{"formula": "thermal ALD cycle NbBr5 → purge → SiH4 → purge → H2 → purge for NbSi2 on the Si-terminated (10-12) surface of NbSi2", "case": "doses: 10 Pa for 2 s then 100 Pa for 10 s then 100 Pa for 10 s, with 5 s purges", "xc": "a mean-field microkinetic model on optB88-vdW//rev-vdW-DF2 (worse than guessing on published processes)", "remark": "this model missed its lab check; some by-products' volatility is assumed; saturation is unsure, as dense layers rebuild the surface; self-limited growth; the outcome rests on a by-product's vapour pressure, which is very unsure", "net Nb growth per cycle (100 °C) [atoms/nm²]": 1.6, "net Si growth per cycle (100 °C) [atoms/nm²]": 2.9}